Formula, System, Theory, Remark, O 1s core-level binding energy shift relative to the O average in the defect-free film [eV]
amorphous InGaZnO4 with a low mass density of 5.53 g cm⁻³, "O atom (of a hydroxyl; neighbours Ga at 1.94 Å (which has 4 O), Zn at 2.08 Å (4 O), Zn at 2.11 Å (4 O); H at 0.986 Å; 0.99 Å from the defect) at interstitial H (charge +1; as a hydroxyl; nearest metals Zn at 2.5 Å, Ga at 2.5 Å, Zn at 2.5 Å, Ga at 2.7 Å and Zn at 3.0 Å)", r²SCAN ΔSCF, "a learned potential made the glass; without the cell's charged background, about 0.2 eV higher per unit of positive charge", 2.53